DFT results

At the DFT-PBEsol level, a neutral Zr-site vacancy (V$_{\mathrm{Zr}}$) in a sheet of Zr$_{2}$TaSe$_{6}$ (pure-element reservoirs, 36-atom supercell) shows a formation energy of 4.79 eV.

According to DFT-HSE06, SnTe$_{5}$ [P2/m] has a theoretical energy band gap of 0.00 eV.

At the AM05 level, a substitutional Ag impurity at the Zn site (Ag$_{\mathrm{Zn}}$) (site 4 of 6) in MgZn$_{3}$S$_{2}$Se$_{2}$ [P3m1] (substitution level 1/18) (remark: doubtful: it includes the strain energy of another functional's geometry) shows a substitutional energy of 2.03 eV.

At the DFT-r2SCAN level, the (110) surface of Y$_{4}$ScAg$_{5}$ [P4/mmm] (9.9 Å thin film) shows a density of electronic states g(E) within roughly 0.2 eV on either side of the Fermi level of 0.896 states/eV per atom.

According to PET-OMat-S (machine-learned potential), the (110) surface of NbNi$_{2}$Zn$_{3}$ [P4/mmm] (8.1 Å thin film) has a surface energy per unit area of 1.58 J m⁻².

At the HISS+SOC level, the (11$\bar{2}$0) surface of YHfCoAs$_{2}$ [P6$_{3}$mc] (8.0 Å thin film) shows an electron affinity χ of 3.60 eV.

According to HISS, the (100) surface of NaAuO2 [Cmcm] (5.4 Å film) (remark: doubtful: it includes the strain energy of another functional's geometry) has a surface energy per unit area of 0.23 J m⁻².

At the vdW-DF3-opt2 level, LaZnSi [P6$_{3}$/mmc] shows a density of electronic states g(E) within roughly 0.4 eV on either side of the Fermi level of 0.619 states/eV per atom.